DFT results

formula; space group; case; method; remark; result
Cd5HgS5Se; Pm; -; r2SCAN meta-GGA; -; "directionally averaged hole effective mass (harmonic mean) 0.356 m₀; E_mix (ref. Cd6S5Se and Hg6S5Se, both R3m) -0.779 meV per atom"
YBi3O4Se2; Amm2; -; SG4; -; "directionally averaged hole effective mass (harmonic mean) 0.513 m₀; E_mix (ref. Bi2O2Se and Y2O2Se, both I4/mmm) 6.733 meV per atom"
ordered K0.75Rb0.25Cl2F; No. 139; -; DFT-LDA; doubtful; directionally averaged hole effective mass (harmonic mean) 2.423 m₀
Cl6 I1 Rb1; No. 166; -; DFT (PBEsol); -; "directionally averaged hole effective mass (harmonic mean) 0.524 m₀; median of the optical transition energies 3.745 eV"
N3 Sc1 Y2; No. 71; -; MS-PBEl; -; directionally averaged hole effective mass (harmonic mean) 0.376 m₀
ordered Mg0.2Zn0.8Se0.8Te0.2; No. 8; -; mBEEF; doubtful; directionally averaged hole effective mass (harmonic mean) 0.376 m₀
Al11 In1 P2 Sb10; No. 38; -; r2SCAN meta-GGA; -; "directionally averaged hole effective mass (harmonic mean) 0.287 m₀; E_mix (ref. In6PSb5 and Al6PSb5, both Pmm2) 0.187 meV per atom"
MgZn3SeSTe2; C2; -; r2SCAN meta-GGA; doubtful; directionally averaged hole effective mass (harmonic mean) 0.372 m₀
Al1 Ga1 In6 O8 Pt1; No. 216; -; mBJ; -; directionally averaged hole effective mass (harmonic mean) 1.797 m₀
O3 Pt1 Se1; No. 11; -; mBJ; -; directionally averaged hole effective mass (harmonic mean) 2.534 m₀
Bi4 O4 Se3; No. 38; -; r2SCAN meta-GGA; doubtful; directionally averaged hole effective mass (harmonic mean) 0.460 m₀
CaCr2O6; C2/m; -; mBEEF; -; "directionally averaged hole effective mass (harmonic mean) 1.546 m₀; maximum atom-resolved spin moment 1.123 μB"
Be1 Os1 Si1; No. 107; -; TPSS; -; directionally averaged hole effective mass (harmonic mean) 0.306 m₀
Br1 Sb1 Sr2; No. 166; -; r2SCAN meta-GGA; -; directionally averaged hole effective mass (harmonic mean) 0.545 m₀
ordered Hg0.2Mg0.7Zn0.1Se0.2Te0.8; No. 8; -; r2SCAN meta-GGA; -; directionally averaged hole effective mass (harmonic mean) 0.265 m₀
YMn3Al3GaO12; R-3; -; r²SCAN+rVV10; not the ground state; "directionally averaged hole effective mass (harmonic mean) 3.317 m₀; maximum atom-resolved spin moment 3.463 μB; E_mix (ref. YMn3Al4O12 and YMn3Ga4O12, both Im-3) 2.845 meV per atom"
As1 Fe1 Se1; No. 14; -; HSE06 hybrid DFT; -; directionally averaged hole effective mass (harmonic mean) 0.820 m₀
Ca1 Ge2 N4 Zn1; No. 82; -; r2SCAN meta-GGA; -; directionally averaged hole effective mass (harmonic mean) 1.819 m₀
Ac2SiBr2; P-3m1; -; DFT-LDA; doubtful; directionally averaged hole effective mass (harmonic mean) 0.481 m₀
Ba3 Po1 Se2; No. 164; -; r2SCAN meta-GGA; -; directionally averaged hole effective mass (harmonic mean) 0.560 m₀
Al3 As1 P2; No. 9; -; DFT (PBEsol); -; "directionally averaged hole effective mass (harmonic mean) 0.310 m₀; shear modulus (VRH average) 43.62 GPa; isotropic Young's modulus in the Voigt–Reuss–Hill (VRH) scheme 111.1 GPa; highest phonon frequency at q = 0 for the cell used in the calculation 429.9 cm-1; E_mix (ref. AlAs and AlP, both F-43m) 3.229 meV per atom; VRH Poisson's ratio 0.274"
LiScTe2; Pnnm; -; DFT (PBEsol); -; directionally averaged hole effective mass (harmonic mean) 0.218 m₀
Cd1 Cu2 Hf1 S4; No. 42; -; r2SCAN meta-GGA; -; directionally averaged hole effective mass (harmonic mean) 1.353 m₀
Cu3 Na1 S2 Se1 Te1 Zr1; No. 8; -; mBJ; -; directionally averaged hole effective mass (harmonic mean) 0.917 m₀
Ba4 Ca2 Pb1 S2 Se6 Sr1; No. 1; -; r2SCAN meta-GGA; doubtful; directionally averaged hole effective mass (harmonic mean) 0.750 m₀
Al2 Ga1 P1 Sb2; No. 44; -; optB86b-vdW; -; directionally averaged hole effective mass (harmonic mean) 0.159 m₀
As1 B4 P3; No. 121; -; GLLB-SC; -; directionally averaged hole effective mass (harmonic mean) 0.268 m₀
Mo1 S1 Se1; No. 160; sheet, 1-layer; rVV10; doubtful; directionally averaged hole effective mass (harmonic mean) 5.025 m₀
Al2 N6 Sc3 Y1; No. 6; -; DFT (PBEsol); -; "directionally averaged hole effective mass (harmonic mean) 0.458 m₀; E_mix (ref. YSc5N6 and YAl5N6, both P2/m) 90.33 meV per atom"
Br1 Ca1 O1; No. 12; sheet, N = 2 layers; DFT-LDA; -; directionally averaged hole effective mass (harmonic mean) 0.844 m₀
Cd1 Ge1 K2 S2 Se2; No. 5; -; HSE06 hybrid DFT; doubtful; directionally averaged hole effective mass (harmonic mean) 0.865 m₀
As1 Cr1 Te1; No. 198; -; TASK; -; "directionally averaged hole effective mass (harmonic mean) 0.280 m₀; maximum atom-resolved spin moment 3.420 μB"